Computed values

Task: estimate the DFT (r2SCAN) result for K2(BF4)F2 in Cm.
Answer: Bader partial charge averaged over K sites 0.92 e, Bader partial charge averaged over B sites 2.51 e and Bader partial charge averaged over F sites -0.72 e

Task: estimate the DFT (r2SCAN) result for Na2TeO4 in P21/c.
Answer: Bader partial charge averaged over Na sites 0.89 e, Bader partial charge averaged over Te sites 3.34 e and Bader partial charge averaged over O sites -1.28 e

Q: What does DFT (r2SCAN) give for CaY$_2$S$_4$ in Pnma?
A: The ΔE$_f$ is -2.40 eV per atom.

Q: What does r²SCAN+U+rVV10 give for Co$_2$(TeO$_3$)Cl$_2$ in P2$_1$/m?
A: The average volume per atom is 16.5 Å³ per atom.

Q: What does r²SCAN+rVV10 give for CeBiBr$_6$ in C2/m?
A: The magnetic moment is 0.00 Bohr magnetons per atom.

Task: estimate the r²SCAN+rVV10 result for La$_4$GeSbSe$_2$ in P2/m.
Answer: Fermi-level DOS projected onto Se 4p orbitals (per eV per Se atom) 0.046

Task: estimate the r²SCAN+rVV10 result for Sr$_2$Eu$_2$Bi$_2$O in I4/mmm.
Answer: EFG V$_{zz}$ (Sr) -0.47 ×10²¹ V/m², EFG asymmetry (Sr) 0.00, Sr quadrupolar coupling constant C$_Q$ (absolute value) 3.44 MHz, highest pure quadrupole resonance frequency of strontium 0.574 MHz, EFG V$_{zz}$ (Eu) -22.3 ×10²¹ V/m² and EFG asymmetry (Eu) 0.18

Task: estimate the r²SCAN+rVV10 result for Na$_4$ThSe$_4$ in C2/m.
Answer: electron density-of-states effective mass 2.6 mₑ, 300 K effective density of conduction-band states N$_C$ 1.1e+20 cm⁻³, gap to the next-higher conduction band 0.41 eV, hole effective mass 1.5 mₑ, density of states effective mass of holes 3.3 mₑ and effective density of states at the valence band edge at room temperature 1.5e+20 cm⁻³